DFT results

With optB88-vdW, we obtain for CdSnO$_{2}$ (P4mm, no. 99) a hole effective mass (harmonic mean over directions) of 0.799 m₀.
With PBEsol, we obtain for NbVWSe8 (Cm) a d$_{avg}$ (Se site to first-shell neighbours) of 2.506 Å.
Calculations on ZrTiSi4 (Pmmn) (+1% biaxial strain in the (010) plane) with r2SCAN yield a d$_{max}$ from Si to its first coordination shell of 2.832 Å and a strain perpendicular to the (010) plane of -0.501 %.
With PBE, we obtain for Cu$_{2}$Al$_{3}$Co (P4mm, no. 99) (at a pressure of 1.5 GPa) a density of electronic states g(E) within roughly 0.2 eV on either side of the Fermi level of 0.483 states/eV per atom.